Simulation summary

compound, space group, method, worst-axis ρ_0λ [×10⁻¹⁶ Ω m²]
Co1 Ru1, Pmma, DFT (r2SCAN), 9.66